Simulation summary

Q: What does r2SCAN give for Mg-doped Σ3 (112)[1-10] symmetric tilt grain boundary of fcc Al (substituting for Al 0.7 Å from the boundary plane, one solute atom per 0.78 nm²) (remark: this method missed its lab check)?
A: The impurity segregation energy with respect to the substitutional position in bulk Al (negative = attractive) is -0.09 eV.